PBEsol run on LiCaZn3Al4 [P4/mmm, no. 123] finished: D_calc = 3.81 g/cm3, formation energy ΔEcp relative to the most competing phases = 21 meV per atom, electronic DOS g(EF) = 0.32 per eV per atom
r²SCAN run on Cs6TlGaSb4 [P2_1/m, no. 11] finished: D_calc = 4.25 g/cm3, formation energy ΔEcp relative to the most competing phases = 27 meV per atom, E_coh per atom = 2.13 eV per atom
r²SCAN run on LiAgGa2S4 [Pmn2_1, no. 31] finished: D_calc = 3.83 g/cm3, formation energy ΔEcp relative to the most competing phases = 13 meV per atom, E_coh per atom = 3.64 eV per atom
vdW-DF3-opt2 run on Ta3C2S2 [R-3m, no. 166] finished: D_calc = 10.54 g/cm3, electronic DOS g(EF) = 0.48 per eV per atom
r²SCAN run on nitratine (NaNO3) [R-3c, no. 167] finished: D_calc = 2.33 g/cm3, formation energy ΔEcp relative to the most competing phases = -252 meV per atom, E_coh per atom = 3.86 eV per atom [observed: density = 2.257 g/cm³ (G0_1 type), cohesive energy = 1795.4 kJ/mol (298 K)]
r²SCAN run on Tl2AgAl3Si3O12 [P6_3, no. 173] finished: D_calc = 4.63 g/cm3, formation energy ΔEcp relative to the most competing phases = 38 meV per atom, E_coh per atom = 5.76 eV per atom
r²SCAN run on BaCdOS [P6_3mc, no. 186] finished: D_calc = 5.17 g/cm3, formation energy ΔEcp relative to the most competing phases = -45 meV per atom, E_coh per atom = 4.12 eV per atom
r²SCAN run on Hf3BeB5 [P-62m, no. 189] finished: D_calc = 10.74 g/cm3, formation energy ΔEcp relative to the most competing phases = -17 meV per atom, E_coh per atom = 6.94 eV per atom, electronic DOS g(EF) = 0.18 per eV per atom
r2SCAN+rVV10 run on KTl3Te2SeS [P21] finished: D_calc = 6.95 g/cm3, E_coh per atom = 2.84 eV per atom
r²SCAN run on MgSnO2F2 [Pmmm, no. 47] finished: D_calc = 5.05 g/cm3, formation energy ΔEcp relative to the most competing phases = 31 meV per atom, E_coh per atom = 4.89 eV per atom
r²SCAN run on K4CdBi2 [R-3m, no. 166] finished: D_calc = 3.46 g/cm3, formation energy ΔEcp relative to the most competing phases = -8 meV per atom, E_coh per atom = 1.78 eV per atom
r²SCAN run on CaPd3Ti4O12 [Im-3] finished: D_calc = 5.86 g/cm3, formation energy ΔEcp relative to the most competing phases = 80 meV per atom, E_coh per atom = 5.81 eV per atom
r2SCAN+rVV10 run on (NO)(PF6) [R3m, no. 160] finished: D_calc = 2.76 g/cm3, formation energy ΔEcp relative to the most competing phases = -24 meV per atom, E_coh per atom = 3.96 eV per atom
r²SCAN run on ScNb [Pm-3m, no. 221] finished: D_calc = 5.40 g/cm3, formation energy ΔEcp relative to the most competing phases = 278 meV per atom, electronic DOS g(EF) = 0.95 per eV per atom
r²SCAN run on Ti7MnFe16Si8 [I4mm, no. 107] finished: D_calc = 6.98 g/cm3, formation energy ΔEcp relative to the most competing phases = 70 meV per atom, E_coh per atom = 5.05 eV per atom, electronic DOS g(EF) = 0.21 per eV per atom
r²SCAN run on La2ThSi6CN10 [Cmm2, no. 35] finished: D_calc = 5.44 g/cm3, formation energy ΔEcp relative to the most competing phases = 24 meV per atom, E_coh per atom = 6.26 eV per atom
r²SCAN run on Tl2SnBr6 [Fm-3m] finished: D_calc = 5.69 g/cm3, formation energy ΔEcp relative to the most competing phases = 9 meV per atom, E_coh per atom = 2.60 eV per atom
r²SCAN run on Rh3PbBiS2 [R-3m] finished: D_calc = 9.83 g/cm3, E_coh per atom = 4.32 eV per atom, electronic DOS g(EF) = 0.53 per eV per atom
r2SCAN+rVV10 run on La7Te8 [Fm-3m, no. 225] finished: D_calc = 6.19 g/cm3, formation energy ΔEcp relative to the most competing phases = 8 meV per atom, E_coh per atom = 5.16 eV per atom, electronic DOS g(EF) = 0.53 per eV per atom
r²SCAN run on β-PbTeO3 finished: D_calc = 7.37 g/cm3, formation energy ΔEcp relative to the most competing phases = -10 meV per atom, E_coh per atom = 3.94 eV per atom [observed: PbTeO3 (cubic): density = 7.39 g/cm³ (directly measured density)]
r2SCAN+rVV10 run on BaTaO3 [Pm-3m, no. 221] finished: D_calc = 8.95 g/cm3, formation energy ΔEcp relative to the most competing phases = 30 meV per atom, E_coh per atom = 7.04 eV per atom, electronic DOS g(EF) = 0.23 per eV per atom
r²SCAN run on Be3MoN4 [P-43m, no. 215] finished: D_calc = 4.20 g/cm3, E_coh per atom = 5.42 eV per atom
r²SCAN run on Pd3Pb2Sb [P6_3/mmc, no. 194] finished: D_calc = 10.95 g/cm3, formation energy ΔEcp relative to the most competing phases = 18 meV per atom, electronic DOS g(EF) = 0.44 per eV per atom
r²SCAN run on Ru2InP [Pmmn, no. 59] finished: D_calc = 9.07 g/cm3, formation energy ΔEcp relative to the most competing phases = -18 meV per atom, E_coh per atom = 5.04 eV per atom, electronic DOS g(EF) = 0.47 per eV per atom